DFT results

YFeO3 in R-3c / r2SCAN+U / E_form: -2.80 eV per atom
C12H26Cl4N2O2Pt in P-1 / r2SCAN+rVV10 / electron density-of-states effective mass: 8.8 mₑ / NC (300 K): 6.5e+20 cm⁻³ / energy separation between the two lowest conduction bands: 0.75 eV / effective hole mass: 5.9 mₑ / valence band DOS mass: 9.6 mₑ / effective valence band density of states (300 K): 7.4e+20 cm⁻³
Ni3Pt2Ga8 in Cmmm / r²SCAN / unscreened plasma frequency: 5.63 eV / rms electron group velocity at EF: 6.96 ×10⁵ m/s / resistivity–mean free path product (ρλ): 11.8 ×10⁻¹⁶ Ω m² / smallest intraband plasma frequency: 5.10 eV / ωp,max: 5.93 eV / ρ × λ (best axis): 10.4 ×10⁻¹⁶ Ω m²
Sc5Si6 in Cmmm / r²SCAN / dNN(Si–Si): 2.27 Å / NN Sc–Si separation: 2.72 Å
SrAg3Sn in Cm / r²SCAN / ⟨V_Bader⟩(Sr): 20.9 Å³ / ⟨V_Bader⟩(Ag): 24.6 Å³ / ⟨V_Bader⟩(Sn): 28.5 Å³
C5H11NO2S in P21 / r2SCAN+rVV10 / ⟨V_Bader⟩(C): 7.8 Å³ / ⟨V_Bader⟩(H): 5.2 Å³ / ⟨V_Bader⟩(O): 17.1 Å³ / ⟨V_Bader⟩(N): 12.9 Å³ / ⟨V_Bader⟩(S): 27.2 Å³
MgVGe in P4/nmm / r²SCAN / maximum ρλ over the transport axes: 238 ×10⁻¹⁶ Ω m²
Pd4InAl3 in R3 / r²SCAN / absorptive part ε2 of the interband dielectric function averaged from 800 to 2500 nm: 34